Computed values

HSE06 predicts that Ag incorporated on the In sublattice (Ag_In) in Mg₆PtIn₂ in P31m, trigonal (substitution level 1/12) has an electronic density of states near the Fermi level (within about 0.4 eV) of 0.304 states/eV per atom.

HSEsol predicts that HfFe₂B₂ in I4/mmm, tetragonal has a largest atomic spin magnetic moment of 2.570 Bohr magnetons.

HSE06 gives Cu incorporated on the Ag sublattice (Cu_Ag) in NbAgIn₂ in P4/mmm, tetragonal (substitution level 1/8) (remark: doubtful: it includes the strain energy of another functional's geometry) a substitution energy E_sub of -0.1 eV.

SevenNet-0 (machine-learned potential) gives Pd incorporated on the Li sublattice (Pd_Li) (site 2 of 3) in Li₅HF₄ in R3̄m, rhombohedral (substitution level 1/20) a substitution energy E_sub of 1.7 eV.